| crystal | space group | functional | result |
|---|---|---|---|
| monoclinic Zr3TiSn | P2_1/c | r²SCAN | Sn 5p orbital occupancy per atom 3.1; mean energy of the filled tin 5p states measured from the Fermi level -2.69 eV |
| orthorhombic MnGeO | Pmn2_1 | r²SCAN | intraband plasma frequency 3.76 eV; root-mean-square Fermi velocity 6.39 ×10⁵ m/s; ρ_0λ product 23.4 ×10⁻¹⁶ Ω m²; min. plasma freq. 0.39 eV; maximum Drude plasma frequency 5.76 eV; resistivity–mean free path product along the best axis 10.6 ×10⁻¹⁶ Ω m² |